Computed values

transition-state theory on r²SCAN+rVV10 gives the reaction H2(g) + CH3* → H* + CH4(g) (exchange with a surface group; the molecule's H atom bonds to the surface group's C atom, and the rest of the molecule stays on the surface) at a surface In atom on otherwise bare InN(10-10) (H bonded to a neighbouring N, A = 1.61 nm² per cell) (remark: not checked against measurements) a lg(r/s⁻¹) per free surface site, gas → TS, 1 Torr, 400 °C of -3.6, a lg(r/s⁻¹) per free surface site, gas → TS, 1 Torr, 550 °C of -2.4 and a lg(r/s⁻¹) per free surface site, gas → TS, 1 Torr, 700 °C of -1.5.

transition-state theory on rev-vdW-DF2//r²SCAN+rVV10 predicts that the etch step (*O)2SiF2 + HCl(g) → (*O)SiClF2 + *OH (HCl breaking the Si-O back bond; once the site has reacted with 1 HF) on SiO2 (amorphous, F coverage 4.1 nm⁻²) (fourfold-coordinated Si, initially 1.56/1.57 Å from its F neighbors and 1.60/1.60 Å from its O neighbors, 1.60 Å bond dissociates, 1.45 nm² simulation cell) (remark: r2SCAN+rVV10 missed its lab check on barriers; one patch of a glass that a learned potential made; one site of one small amorphous model; the surface is metastable, as it has a lower form) has a common logarithm of the rate in s⁻¹ per empty site for crossing the barrier from the gas at 1 Torr and 25 °C of -15.6, a common logarithm of the rate in s⁻¹ per empty site for crossing the barrier from the gas at 1 Torr and 250 °C of -8.0, a common logarithm of the rate in s⁻¹ per empty site for crossing the barrier from the gas at 1 Torr and 600 °C of -3.9, a log₁₀ of the surface reaction rate constant k (s⁻¹) from the adsorbed state at 25 °C of -9.9 and a log₁₀ of the surface reaction rate constant k (s⁻¹) from the adsorbed state at 250 °C of -1.1.